{"compound": "TiIr5Ga4", "space_group": "P4/mmm", "method": "r²SCAN", "Ga 4p electron count per atom (filled states)": 2.2, "centroid of the occupied Ga 4p PDOS (E_F = 0) [eV]": -5.52}
{"compound": "CuCrTiSe₄", "space_group": "Imma", "method": "r²SCAN", "Cu 3d electron count per atom (filled states)": 9.7, "centroid of the occupied Cu 3d PDOS (E_F = 0) [eV]": -2.33, "Cr 3d electron count per atom (filled states)": 4.7, "centroid of the occupied Cr 3d PDOS (E_F = 0) [eV]": -2.55, "Ti 3d electron count per atom (filled states)": 2.6, "centroid of the occupied Ti 3d PDOS (E_F = 0) [eV]": -3.08}